{"formula": "Ca3Ag2Zn2P4", "sg": "P-3m1", "xc": "HSE06", "DOS within ~0.4 eV of EF [states/eV per atom]": 0.026}
{"formula": "monoclinic MgTiTa2O8", "sg": "C2", "case": "Al_{Ti}, 1 in 4", "xc": "r2SCAN+D3(BJ)", "remark": "doubtful: it includes the strain energy of another functional's geometry", "substitution energy E_sub [eV]": 3.05}